First-principles data

When the reaction O-SiMe3* + SiCl4 → O-SiCl3* + SiMe3Cl (inhibitor's displacement; following O-H* + SiMe3(NMe2) → O-SiMe3* + HNMe2; the grafted Si is bonded to one O of the surface) on OH-terminated α-cristobalite SiO$_2$(101), 4.9 single SiOH/nm² (surface supercell of 1.63 nm²) is calculated with HSE06-D3(BJ)//r²SCAN+rVV10 (remark: not checked against measurements), the surface reaction barrier from the adsorbed reactant, E$_{act}$ is 2.93 eV, the TS energy vs. separated reactants is 2.40 eV, the reverse activation energy from the adsorbed products is 3.13 eV and the energetic span δE, max(E$_j$ − E$_i$) with state j after state i, desorption included is 2.93 eV.
We ran HSE06 hybrid DFT on an oxygen–aluminum divacancy ($\mathrm{Va_{O}}$–$\mathrm{Va_{Al}}$) in theta-Al$_2$O$_3$ (charge +2, spin 3/2, on the Al site with 4 O at a mean 1.77 Å and the O site with 3 Al at a mean 1.83 Å, about Cs symmetry, nucleus: Al with 6 O at 1.85 to 1.93 Å, part of the defect, 3.52 Å from the atom with the most spin) (remark: the ground state is unsure) and found that its ²⁷Al nuclear quadrupole coupling constant (NQCC) is -6.75 MHz, its EFG asymmetry (V$_{xx}$ − V$_{yy}$)/V$_{zz}$ is 0.45, its integrated spin magnetization in the atom's Voronoi volume is -0.020 electrons, its PAW-sphere s spin population of the atom is -0.007 electrons, its p-orbital spin population in the atom's PAW sphere is -0.011 electrons and its atomic d spin population ρ$_d$ (PAW sphere) is -0.003 electrons.